Computed values

Compound; Symmetry; System; Method; Remark; Result
Si-for-Zr substitution in amorphous ZrB2; -; arithmetic mean over sites; RPBE on r²SCAN geometries; "not checked against measurements; a learned potential made the glass; some hops differ from the host atom's; only 2 sites gave a value; sites were chosen for an easy hop of the host's atom"; activation energy of the vacancy hop relative to Zr's own (barrier difference less binding) -0.77 eV
amorphous ternary oxide containing indium and zinc in a mole ratio of 1 to 2; -; "O atom (of a hydroxyl; neighbours Zn at 2.03 Å (which has 5 O), Zn at 2.05 Å (4 O), In at 2.26 Å (6 O); H at 0.969 Å; 0.97 Å from the defect) at interstitial H (charge +1; as a hydroxyl; nearest metals Zn at 2.4 Å, Zn at 2.4 Å, Zn at 2.5 Å, Zn at 2.6 Å and In at 2.8 Å)"; r²SCAN; "not checked against measurements; a learned potential made the glass; without the cell's charged background, about 0.2 eV higher per unit of positive charge; with the core hole its sign may differ"; "initial-state O 1s binding-energy shift (relative to its element's mean in the defect-free film) 1.08 eV; initial-state O 1s binding-energy shift (relative to the same atom without the defect) 1.41 eV"
slab model of the monoclinic ZrO2 (-111) surface (P21/c, free-standing, 6 cation layers); -; unpassivated, 44 Å² surface cell containing 2 Dy_Zr and 1 oxygen vacancy, dopants mid-slab; PBEsol on r²SCAN+rVV10 geometries; not checked against measurements; "solution energy (taking up bixbyite Dy2O3 and giving off monoclinic ZrO2) 0.638 eV per Dy; magnitude of the change on doping in the vacuum-level step 0.35 eV"
gaseous MoCl6; -; name: molybdenum hexachloride; binary-encounter-Bethe (BEB) theory on G0W0 levels//ωB97X-D3(BJ); not checked against measurements; "total electron-impact ionization cross section at 100 eV 24.6 Å²; total electron-impact ionization cross section at 200 eV 19.0 Å²; total electron-impact ionization cross section at 500 eV 10.9 Å²; total electron-impact ionization cross section at 1000 eV 6.51 Å²"
clean (010) face of orthorhombic NiSi (Pnma, shortest axis b); -; "F atom (bonded to Si of the surface; one of 2 alike) of reacted SF4 (split into F2S (on Ni) and 2 × F (on Si)), surface coverage 0.89 nm⁻²"; r²SCAN ΔSCF on r²SCAN+rVV10 geometries; "not checked against measurements; the thin slab distorts; the surface is metastable, as it has a lower form; other products may be lower"; "core-level F 1s binding-energy shift (relative to F bonded to S in gaseous SF4, a mean over 4 such atoms, after adding the adsorbate-free surface's work function) -4.22 eV; initial-state part of the F 1s shift (relative to F bonded to S in gaseous SF4, a mean over 4 such atoms, after adding the adsorbate-free surface's work function) -1.65 eV; final-state (screening) part of the F 1s shift (relative to F bonded to S in gaseous SF4, a mean over 4 such atoms, after adding the adsorbate-free surface's work function) -2.57 eV"
Ge(100)-(2×1), with one Cl on each dimer atom; -; one impact of a neutral 50 eV Ar atom, incident along the normal, aimed at a point 0.1 Å from the middle of the widest gap between the top atoms, on a line that passes 0.09 Å from Ge 2.6 Å below the top and 1.91 Å from Ge 4.0 Å below the top, slab at 0 K, depths below the host's highest atom, negative above it; r²SCAN molecular dynamics; one trajectory, not a mean; "kinetic energy of the slab (at 216.4 fs) 5.28 eV; kinetic energy of the slab (at 342.4 fs) 4.29 eV"
amorphous ternary oxide containing indium and gallium in a mole ratio of 1 to 5; -; "O atom (bonded to 1 In and 2 Ga; 3.75 Å from the defect) at an O vacancy with one H 3.0 Å away (charge -1; as H on metal; the missing O was bonded to 3 Ga; the metals nearest to the vacant site are Ga at 1.4 Å, Ga at 1.7 Å, Ga at 2.2 Å, Ga at 3.5 Å and Ga at 3.5 Å)"; r²SCAN; "such values missed their lab check; a learned potential made the glass; metals trap two of the electrons, and in HSE06 such forms are almost never as stable as charge +1; includes a lasting rearrangement of the glass"; "quadrupole coupling C_Q of ¹⁷O 5.29 MHz; field-gradient asymmetry η 0.20"
C_Si–F complex near the interface between SiO2 and the polar faces of 4H-SiC; -; in the 4H-SiC, 0.8 Å away from interface 1 with SiO2, Si face (0001); r²SCAN; "one site in one model; the same calculation in HSE06 missed its lab check"; transition level above valence band of 4H-SiC (+1/0) 0.92 eV
Ti(OiPr)4 adsorbed on a free monolayer of WS2; -; molecular adsorbate, areal density 0.72 nm⁻²; r²SCAN+rVV10; -; "net Bader charge on the adsorbate 0.00 e; vacuum level shift on adsorption -0.79 eV"
H-terminated Si(100)-(2×1) (one H per dimer atom); -; "band of the antisymmetric Si-O stretch of O bonded to C and Si (mixed with the O-C stretch of CH3 bonded to O; one mode per cell) at the reacting site after the step Si-H* + Si(nPr)(OMe)3 → Si-Si(nPr)(OMe)2* + MeOH, cell covering 1.2 square nanometres"; PBEsol; "not checked against measurements; the product may have lower forms"; infrared intensity (per cell, field normal to the surface) 8.7 km/mol
Rh_i in a-SiBCN:H (8% H); -; charge state +1, EF at midgap, averaged over the lowest-energy site of each cell; PBEsol on r²SCAN geometries; "not checked against measurements; the glass is a bond-switching model; the guest binds to a flaw of the glass in some cells; charge or spin leaves the guest in some cells; an electronic state is unsure; the glass settled further in some cells; this method may prefer other sites"; "solution energy (against bulk Rh) 0.30 eV; solution energy (against a free Rh atom) -6.37 eV"
AlAs; F-43m; Cu on Al's site at the As core of the 90° Shockley partial, Burgers vector 1/6⟨112⟩, line along ⟨110⟩, glide plane (111), core structure: glide set, with the double-period reconstruction, one defect per 16.1 Å of line; r²SCAN; "this method missed its lab check in Si; includes the potential of a charged line, which depends on the cell"; "binding energy to the dislocation (positive if they attract, Fermi level at mid-gap, charge -2 at the core and -1 in the bulk) 1.36 eV; binding energy to the dislocation (positive if they attract, charge -2) 1.40 eV"
Si–O bond cleavage in SiF3-OSi(OH)3 (a cluster model of SiO2) by HF2⁻ in aqueous solution; -; no further explicit waters, etchant at 1 mol/L, associative path; ωB97M-V/SMD//B3LYP-D4; "this method missed its lab check; with so few waters the separated reactants lie too high, so the etchant seems too reactive"; Gibbs energy of the product complex relative to the separated reactants (25 °C) -53.8 kJ/mol
amorphous ternary oxide containing gallium and zinc in a mole ratio of 2 to 1; -; "O vacancy holding one H (charge 0; as H on metal; the missing O was bonded to 2 Ga and 2 Zn; nearest metals Zn at 1.9 Å, Ga at 2.0 Å, Zn at 2.4 Å, Ga at 2.4 Å and Zn at 3.4 Å)"; HSE06; "not checked against measurements; a learned potential made the glass; it may ionize in a larger cell"; energy relative to the mean of the two neighbouring charge states (positive if this form is never stable) 0.74 eV
the reaction Co(tmeda)* → Co(CH3N(CH2)CH2CH2N(CH3)CH3)* + H* on Al/Co-terminated CoAl(110) precovered with 5.5 AlCl per nm²; -; 0.91 nm² cell, tmeda: tetramethylethylenediamine; harmonic transition-state theory on r²SCAN+rVV10//rev-vdW-DF2; "the same calculation in rev-vdW-DF2 missed its lab check on clean surfaces' barriers; the energy of spin polarization is rev-vdW-DF2's; an adsorbed state may be short-lived; the slab's lower magnetic state isn't used"; "log10 of the forward rate constant in s⁻¹ (200 °C) 4.6; log10 of the forward rate constant in s⁻¹ (300 °C) 5.9; log10 of the forward rate constant in s⁻¹ (400 °C) 6.9; log10 of the backward rate constant in s⁻¹ (300 °C, per site at unit coverages) 1.3"
perovskite CaTiO3 with 6 Sr for Ca and 6 Hf for Ti in 8 formula units; -; one quasi-random cell, stress-free, space group P1; r²SCAN+rVV10; not checked against measurements; "mean bond length of Ti 1.951 Å; shortest bond of Ti 1.831 Å; effective coordination number of Ti 5.4; largest displacement of Ti from its ideal site 0.16 Å; largest displacement of O from its ideal site 0.59 Å"
CoSi; #198; disorder due to antisite defects, long-range order parameter S = 0.90 (S = 1 fully ordered, S = 0 fully random), ferromagnetic starting moments; PBEsol; -; "mean size of an atom's magnetic moment 0.05 μB; largest size of an atom's magnetic moment 1.53 μB"
protonolysis reaction WOFI3(g) + HI(g) → WOI4(g) + HF(g); -; -; transition-state theory with Eckart tunneling on ωB97M-V//ωB97X-D3(BJ); this method missed its lab check on rates; "log10 of the rate constant in cm³ molecule⁻¹ s⁻¹ (100 °C, high-pressure limit) -22.6; log10 of the rate constant in cm³ molecule⁻¹ s⁻¹ (200 °C, high-pressure limit) -20.9; log10 of the rate constant in cm³ molecule⁻¹ s⁻¹ (300 °C, high-pressure limit) -19.7; log10 of the rate constant in cm³ molecule⁻¹ s⁻¹ (400 °C, high-pressure limit) -18.9"
Re on Ta's site in amorphous Ir45Ta55; -; mean over sites; PBEsol on r²SCAN geometries; "the same calculation in r2SCAN missed its lab check; a learned potential made the glass; only 2 sites gave a value; sites were chosen for an easy hop of the host's atom"; activation energy of the vacancy hop relative to Ta's own (barrier difference less binding) 1.39 eV
bixbyite In2O3; -; interstitial fluorine atom next to a molybdenum atom occupying an indium lattice site, charge +1, spin 1/2, on the In site with 6 O at a mean 2.19 Å, about C1 symmetry, nucleus: In with 6 O at 2.13 to 2.22 Å, 3.42 Å from the atom with the most spin; DD-PBE0 on HSE06 geometries; -; "quadrupole coupling eQVzz/h of ¹¹⁵In 191 MHz; net spin on the atom (in its Voronoi cell) 0.005 electrons"
rutile GeO2; -; ruthenium atom occupying a germanium lattice site; DD-RSH-CAM; -; "zero phonon line (electron capture at charge +1) 3.48 eV; relaxation energy (electron capture at charge +1) 0.80 eV; mean phonon energy (electron capture at charge +1) 87 meV; lower bound on the Huang Rhys factor (electron capture at charge +1) 9.1; classical barrier to nonradiative capture (electron capture at charge +1) 2.27 eV; emission peak if radiative (electron capture at charge +1) 2.69 eV"
metal–ligand bond cleavage on Ir(100) (Ir(cyclo[C(CH2CH2)CHCHCHCH])(chd)* → Ir(chd)* + cyclo[C(CH2CH2)CHCHCHCH]*); -; chd: 1,3-cyclohexadiene; harmonic transition-state theory on optB88-vdW//rev-vdW-DF2; the same calculation in rev-vdW-DF2 missed its lab check on barriers; log10 of the backward rate constant in s⁻¹ (300 °C, per site at unit coverages) -0.1
MoSi2; #139; (001) cleavage through a layer of substitutional N on Si sites, C11b structure, 2.44 N per nm² or 1 per 4 primitive cells of the plane, charge-neutral cell, cleaved between atomic planes 1.33 Å apart, Si-terminated on both sides; r²SCAN; not checked against measurements; "change in the rigid work of separation per N atom (from the pure crystal's) -2.54 eV; peak traction (in rigid separation) 29.5 GPa; relative change in the peak traction (from the pure crystal's) -16.6 %"
CdSe; #216; (110) cleavage, interlayer spacing 2.17 Å at the cut, mixed Cd/Se termination on both faces; r²SCAN; -; "rigid separation energy (at a rigid opening of 0.15 Å) 0.037 J/m²; rigid separation energy (at a rigid opening of 0.3 Å) 0.126 J/m²; rigid separation energy (at a rigid opening of 0.45 Å) 0.241 J/m²; rigid separation energy (at a rigid opening of 0.6 Å) 0.366 J/m²; rigid separation energy (at a rigid opening of 0.8 Å) 0.530 J/m²; rigid separation energy (at a rigid opening of 1.05 Å) 0.710 J/m²"
TaP; #109; isolated 1.14 nm thick (001) slab, 8-atomic-layer slab, asymmetric termination, ordered H adsorption on the Ta-terminated top side at a coverage of 9 × 10¹⁴ atoms/cm²; RPBE on rescaled r²SCAN geometries; -; density of states at the Fermi level (per atom of the conductor) 0.445 states/(eV atom)
encounter complex for gas-phase conversion of AlHF2 and BH3 into AlH2F and BH2F by ligand exchange; -; singlet state; ωB97X-D3(BJ); -; "B-F distance (bond that the reaction forms) 3.26 Å; B-F Mayer bond order (bond that the reaction forms) 0.00"
RuSi; #221; manganese atom occupying a ruthenium lattice site; r²SCAN; -; "Bader charge of Mn -0.02 e; magnetic moment of Mn 0 μB; relaxation volume -4.0 Å³; shortest Mn-Si distance 2.45 Å; shortest Mn-Ru distance 2.92 Å"
GaN(10-10), with one OH on each top Ga and one H on each top N; -; "C atom (in C8H25HfN4; bonded to 3 H and N; one of 8 alike) of reacted Hf(NMe2)4 (split into C6H18HfN3 (on O) and C2H7N (with H from the slab, with no bond to the surface)), coverage 1.01 per nm²"; r²SCAN ΔSCF on r²SCAN+rVV10 geometries; "its lab check passed, but had no case like this; other products may be lower"; core-level C 1s binding energy (from the vacuum level of the adsorbate-free surface, calibrated to one measured line) 289.93 eV
gaseous Mn(NH2)(CO)3; -; name: amidotricarbonylmanganese; PBE0-D3(BJ)//ωB97X-D3(BJ); not checked against measurements; "vertical ionization energy 8.33 eV; vertical electron affinity 1.31 eV"
SiH3SiH(ads) → SiH3(ads) + SiH(ads) on HfSi(210) (Si termination, cell axes b < c < a); -; -; rev-vdW-DF2; -; "Si-Si distance in the transition state (breaking bond) 2.74 Å; magnitude of the transition state's imaginary frequency (rigid slab) 72 cm-1; net Bader charge on the adsorbate in the transition state -0.96 e; zero-point correction to the forward barrier -0.05 eV"
slab model of the antipolar orthorhombic Pbca HfO2 (001) surface (free-standing, 6 cation layers); -; pristine surface, indexed using lattice parameters 10.0, 5.2 and 5.0 Å; LDA on r²SCAN+rVV10 geometries; "not checked against measurements; it may have no barrier to the lower form; only metastable"; "surface energy (mean of both faces) 2.01 J/m²; energy relative to the bulk monoclinic (P21/c) phase 573.9 meV per cation; magnitude of the difference between its faces' vacuum levels 0.00 eV"
Cu diffusion along the coincidence interface of Rh(111) with β-Si3N4(0001); -; matched at 25:3 surface cells, rotated by 30°, Si3N4 strained by 2% and 2%; RPBE; "the same calculation in r2SCAN missed its lab check; an idealized interface"; "activation energy including any defect formation (along [-101]) 2.59 eV; activation energy including any defect formation (along [1-21]) 2.59 eV; activation energy in the easiest direction minus the bulk's -0.62 eV; activation energy in the easiest direction minus the bulk's, plus the segregation energy -1.13 eV"